r2SCAN with HSE06 band edges gives interstitial Lu in Lu2ZrO5 (space group Cmcm) (in the growth that favours it most) a ΔHf (EF = E_VBM + Eg/2) of -1.78 eV.

r2SCAN meta-GGA gives the (10-1) surface plane of Sr₃WO₆ (space group P2₁/c) (O termination above O, O and Sr) an E − E_VBM of occupied surface states of 0.93 eV and an average surface stress (fxx + fyy)/2 (positive in tension) of 1.8 N/m.